DFT (LDA) gives MnFe3Au2C2 (Pm) (remark: doubtful: it includes the strain energy of another functional's geometry) an energy of mixing from Mn2AuC and Fe2AuC in the R-3m structure of -5.785 meV/atom.